First-principles data

HfZrSiGeO8 (P2) | DFT-LDA (remark: doubtful: it includes the strain energy of another functional's geometry) | energy of mixing from HfZrSi2O8 and HfZrGe2O8 in the C222 structure 2.833 meV/atom